- InGaSeTe [R3m]: PET-OMat-S+D3(BJ) (machine-learned potential) shear modulus (Hill average) 15.55 GPa, Young's modulus (Hill average) 38.81 GPa, elastic constant C11 60.52 GPa, elastic constant C12 20.21 GPa, elastic constant C13 10.71 GPa, elastic constant C33 36.83 GPa
- CdLi₅NaBr₈ [#71]: SevenNet-l3i5+D3(BJ) (machine-learned potential) shear modulus (Hill average) 15.10 GPa, Young's modulus (Hill average) 38.30 GPa, highest zone-centre vibration of the computed cell 320.9 cm⁻¹, energy of mixing from Na6CdBr8 and Li6CdBr8 in the Fm-3m structure 6.051 meV/atom